Calculations on Cr5Ga (Cmmm) with DFT-r2SCAN yield an enthalpy of formation of 0.0 eV per atom. Calculations on Rh6ScSiP3 (P-6) with DFT-r2SCAN yield an electrical resistivity of a square nanowire 8 nm wide at 300 K (r2SCAN, with any SOC correction) of 135.0 μΩ·cm, an electron transport relaxation time τtr at 300 K (Drude model, r2SCAN, incl. any SOC correction) of 5.8 fs, a Ziman resistivity ρe-ph at T = 77 K (r²SCAN plus SOC correction, if any) of 25.98 μΩ·cm, a Drude plasma frequency from r2SCAN, SOC-corrected where applicable of 2.27 eV, a phonon-limited TCR at 300 K (r2SCAN, including any SOC correction) of 0.368 % per K and a resistivity anisotropy ρ_max/ρ_min of 1.76.